First-principles data

* InGaZnO$_4$ (amorphous, low density, 5.53 g/cm³), O atom (bonded to 1 In and 2 Ga; 3.79 Å from the defect) at an O vacancy holding one H (charge +1; as H on metal; the missing O was bonded to 2 In, 1 Ga and 1 Zn; nearest metals Ga at 1.7 Å, Zn at 2.0 Å, In at 2.6 Å, In at 2.9 Å and Ga at 3.2 Å): r²SCAN (remark: not checked against measurements; a learned potential made the glass; without the cell's charged background, about 0.2 eV higher per unit of positive charge; with the core hole its sign may differ) initial-state O 1s binding-energy shift (relative to its element's mean in the defect-free film) -0.22 eV, initial-state O 1s binding-energy shift (relative to the same atom without the defect) -0.12 eV